{"compound": "interstitial As at the Σ5 (310)[001] symmetric tilt grain boundary in diamond-cubic Si", "system": "q = 0, boundary area per solute 0.94 nm²", "method": "DD-PBE0", "remark": "not checked against measurements", "segregation energy at the most stable site, relative to an interstitial site in bulk Si (negative = favorable segregation) [eV]": -1.42}